First-principles data

compound, case, method, remark, silicon–silicon distance in the transition structure (bond being broken) [Å], "ν_imag of the transition state (magnitude, slab frozen) [cm^-1]", total net Bader charge of the adsorbed species in the TS geometry [e], ZPVE correction to the forward barrier height [eV]
the reaction Si2Cl6* → 2 SiCl3* on Si-terminated CoSi2(111) precovered with 3.4 acac per nm², "1.49 nm² cell, acac: acetylacetonate", rev-vdW-DF2, "the layer has a lower arrangement that the search missed; counts from the reactant's rearranged layer; the top may be too high, as its layer is in a higher form than the reactant's; the barrier may be too low, as DFT didn't follow the whole path", 4.19, 30, -1.23, -0.09